Within r²SCAN+rVV10, La5NS4(110) surface [I4/mmm] (5.7 Å thick film) is found to have a work function φ of 2.10 eV.

Ti3NbC2N2(11-20) surface [R3m] (4.6 Å thick film) was studied in PBEsol, where its work function φ equals 3.75 eV.

Within PBEsol, YNiAl3(010) surface [Pnma] (6.0 Å thick film) is found to have a work function φ of 4.07 eV.

The (11-20) surface of Pd2NiSn4 [R-3m] (10.5 Å film) was studied in r2SCAN, where its work function φ equals 4.55 eV.

Within PBEsol, Mn(0001) surface [P6_3/mmc] (4.0 Å thick film) is found to have a work function φ of 5.01 eV. When Mn (I-43m) is measured, the work function is 4 eV.

ordered Ba0.5Sr0.5AgZn(11-20) surface [P-3m1] (6.9 Å thick film) was studied in HSE06, where its work function φ equals 2.90 eV.

Within TM, a (11-20) film of SrCuAs (about 8 Å thick (on the ordered crystal's own axes), with Bi for the outermost As) is found to have a work function φ of 3.31 eV.

Within r2SCAN, a film with its surfaces parallel to the (110) planes of MnAu2Zn (≈9-Å-thick layer) is found to have a work function φ of 4.63 eV.